Simulation summary

Cd2Si2AsP3 in C2; derived from AMSET without the carriers' screening of phonons (r2SCAN's bands fitted to HSE06's, with spin-orbit coupling), and from the phonons' Boltzmann equation (r2SCAN); peak figure of merit with holes at 600 K for the lattice scaled from 300 K: 0.234
Ba3In2O6 in I4/mmm; derived from AMSET without the carriers' screening of phonons (r2SCAN's bands fitted to HSE06's, with spin-orbit coupling), and from the phonons' Boltzmann equation (r2SCAN); peak figure of merit with holes at 600 K for the lattice scaled from 300 K: 0.165